Simulation summary

Calculations on TmWC2 (Pnma, #62) with r²SCAN yield a states at the Fermi level per eV per atom of its element (Tm 5d) of 0.26, a states at the Fermi level per eV per atom of its element (W 5d) of 0.48 and a states at the Fermi level per eV per atom of its element (C 2p) of 0.16.
Calculations on CaY2GeC (P4/mmm, #123) with r²SCAN yield a states at the Fermi level per eV per atom of its element (Ca 3d) of 0.036, a states at the Fermi level per eV per atom of its element (Y 4d) of 0.10, a states at the Fermi level per eV per atom of its element (Ge 4s) of 0.003, a states at the Fermi level per eV per atom of its element (Ge 4p) of 0.032 and a states at the Fermi level per eV per atom of its element (C 2p) of 0.071.